{"formula": "GaNi5Se8", "sg": "No. 119", "case": "neutral vacancy on the nickel sublattice (6-fold site), vs. pure elements, 28 atoms/cell", "xc": "PBEsol", "E_form [eV]": 1.44}
{"formula": "SnNiAuIn", "sg": "No. 156", "case": "neutral interstitial tin, periodic cell with 36 atoms", "xc": "r2SCAN", "maximum host-atom displacement [Å]": 2.497}